Calculated properties

Within PBEsol+SOC, KPuCO₅ [#194] is found to have a magnetic moment of 0.35 μB per atom.